Calculated properties

crystal  space group  system  method  result
AgHgVO4  C2  (0 1 0) slab, terminated by 2 O, with 2 O and 2 O beneath and, on the other side, terminated by 2 O, with Ag2HgV2 beneath  DFT-r2SCAN  mean surface energy 0.45 J/m²; mean tensile surface stress averaged over directions 1.5 N/m
Ba8Pt5  Amm2  (0 3 1) slab, Ba-terminated, with Pt and Ba beneath and, on the other side, Ba-terminated, with Ba and Pt beneath  DFT-r2SCAN  mean surface energy 0.44 J/m²; mean tensile surface stress averaged over directions 0.2 N/m
FeIr7  Fm-3m  (1 1 1) slab, terminated by 4 Ir, with FeIr3 beneath and, on the other side, FeIr3-terminated, with 4 Ir beneath  DFT-r2SCAN  mean surface energy 2.44 J/m²; mean tensile surface stress averaged over directions 4.2 N/m
CaZnO2  Pna2_1  (1 1 0) slab, O-terminated, with Ca and Ca beneath and, on the other side, Ca-terminated, with O and Zn beneath  DFT-r2SCAN  mean surface energy 0.98 J/m²; filled surface states above valence top 0.14 eV; empty surface states below conduction bottom 0.20 eV; mean tensile surface stress averaged over directions 0.8 N/m
Ag2NiGaF7  Imma  (001) surface, ending in 4 F over Ag2Ga2 and, on the other side, ending in F over 2 F  r²SCAN+U  mean surface energy 0.71 J/m²; filled surface states above valence top 1.19 eV; mean tensile surface stress averaged over directions 0.4 N/m
Ba19In9N9  C2/m  (1 0 0) slab, terminated by 2 Ba, with N beneath and, on the other side, Ba-terminated, with In beneath  r²SCAN+rVV10  mean surface energy 0.57 J/m²; mean tensile surface stress averaged over directions 0.4 N/m
Fe6AlGe  P4/mmm  (0 0 1) slab, FeGe-terminated, with 2 Fe beneath and, on the other side, terminated by 2 Fe, with FeAl beneath  DFT-r2SCAN  mean surface energy 2.07 J/m²; mean tensile surface stress averaged over directions 2.1 N/m
cubic SrMn7O12  -  (1 0 0) slab, SrMn3O4-terminated, with 4 O beneath and, on the other side, terminated by 4 O, with 4 Mn beneath  DFT-r2SCAN  mean surface energy 1.53 J/m²; mean tensile surface stress averaged over directions 2.0 N/m
CaWB3  P21/m  (10-1) surface, ending in WB over B and, on the other side, ending in B over Ca  DFT-r2SCAN  mean surface energy 2.01 J/m²; mean tensile surface stress averaged over directions 0.3 N/m
MoSi2-type Zr2Pd  I4/mmm  (1 0 1) slab, Zr-terminated, with Zr beneath and, on the other side, Pd-terminated, with Zr beneath  DFT-r2SCAN  mean surface energy 1.98 J/m²; mean tensile surface stress averaged over directions 1.7 N/m
Pd7Se2  P2_1/c  (1 0 0) slab, terminated by a half layer of Pd, with Pd beneath and, on the other side, terminated by a half layer of Pd, with Pd and Se beneath  DFT-r2SCAN  mean surface energy 1.05 J/m²; mean tensile surface stress averaged over directions 1.1 N/m
MgCr6P4  P-6m2  (10-10) slab, Cr-terminated, with 2 P beneath and, on the other side, Mg-terminated, with 2 Cr beneath  DFT-r2SCAN  mean surface energy 1.60 J/m²; mean tensile surface stress averaged over directions -0.3 N/m
NaBa2OsO6  Fm-3m  (111) surface, ending in Ba over 3 O and, on the other side, ending in Na over Ba  DFT-r2SCAN  mean surface energy 0.78 J/m²; mean tensile surface stress averaged over directions 0.7 N/m
HfV2MoO6  R3  (11-20) surface, ending in O over O, O and HfV2Mo and, on the other side, ending in O over 2 O  r²SCAN+U  mean surface energy 1.69 J/m²; filled surface states above valence top 0.28 eV; empty surface states below conduction bottom 0.12 eV; mean tensile surface stress averaged over directions 0.8 N/m
Nb3MoO8  Cm  (1 0 0) slab, terminated by a half layer of O, with O and Nb beneath and, on the other side, terminated by a half layer of O, with NbO beneath  DFT-r2SCAN  mean surface energy 1.04 J/m²; mean tensile surface stress averaged over directions 1.4 N/m
Fe6CoSi  P4/mmm  (0 0 1) slab, FeSi-terminated, with 2 Fe beneath and, on the other side, terminated by 2 Fe, with FeCo beneath  DFT-r2SCAN  mean surface energy 2.26 J/m²; mean tensile surface stress averaged over directions 1.7 N/m
RuSbAs  Pmn2_1  (0 1 1) slab, As-terminated, with As and Ru beneath and, on the other side, Sb-terminated, with Sb and Ru beneath  DFT-r2SCAN  mean surface energy 1.29 J/m²; mean tensile surface stress averaged over directions 0.9 N/m
ScFe4Al  F-43m  (1 1 1) slab, terminated by a half layer of Fe, with Sc beneath and, on the other side, terminated by a half layer of Fe, with Al beneath  DFT-r2SCAN  mean surface energy 2.05 J/m²; mean tensile surface stress averaged over directions 1.3 N/m
Zr2Ni2InSb  I-42d  (001) surface, ending in 2 Ni over Zr2InSb and, on the other side, ending in Zr2InSb over 2 Ni  DFT-r2SCAN  mean surface energy 1.94 J/m²; mean tensile surface stress averaged over directions 1.3 N/m
Zr8Sn  I4/mmm  (1 0 0) slab, Zr2Sn-terminated, with 3 Zr beneath and, on the other side, terminated by 3 Zr, with 3 Zr beneath  DFT-r2SCAN  mean surface energy 1.74 J/m²; mean tensile surface stress averaged over directions 1.7 N/m
Ca3IrIn3Sn2  P-62m  (0001) slab, Ca3Ir-terminated, with In3Sn2 beneath and, on the other side, In3Sn2-terminated, with Ca3Ir beneath  DFT-r2SCAN  mean surface energy 0.99 J/m²; mean tensile surface stress averaged over directions -0.3 N/m
AgCu3In4Te8  P1  (-211) surface, ending in half a plane of Te over 2 Te and, on the other side, ending in half a plane of Te over AgCu3In4Te4  r²SCAN+rVV10  mean surface energy 0.54 J/m²; empty surface states below conduction bottom 0.30 eV; mean tensile surface stress averaged over directions 0.6 N/m
CaYAu2Ga4  Amm2  (0 0 1) slab, Au-terminated, with 2 Ga and Ca beneath and, on the other side, Au-terminated, with 2 Ga and Y beneath  DFT-r2SCAN  mean surface energy 0.97 J/m²; mean tensile surface stress averaged over directions 1.0 N/m
Li3Pd  Fm-3m  (1 0 0) slab, LiPd-terminated, with 2 Li beneath and, on the other side, terminated by 2 Li, with LiPd beneath  DFT-r2SCAN  mean surface energy 0.75 J/m²; mean tensile surface stress averaged over directions 0.9 N/m